DFT results

Task: estimate the r2SCAN result for interstitial vanadium diffusion in NiSi$_2$ in Fm$\bar{3}$m, no. 225.
Answer: Q$_B$(V, TS) from Bader charge analysis 0.89 e, μ(V) at the transition state 1.91 μB, saddle-point relaxation volume 19.0 Å³, minimum V-Si distance at the transition state 2.35 angstrom and minimum V-Ni distance at the transition state 2.38 angstrom